Calculated properties

formula, space group, case, method, remark, defect formation energy [eV]
NbSi4C5, "I-4m2, No. 119", "neutral silicon antisite on the niobium site (SiNb), pure-element reservoirs, 50-atom supercell", HSE06 hybrid DFT, doubtful: it includes the strain energy of another functional's geometry, -1.85
Fe3PtNi4, "I4/mmm, No. 139", "neutral vacant platinum site (VPt), pure-element reservoirs, 32-atom supercell", r2SCAN meta-GGA, -, 2.77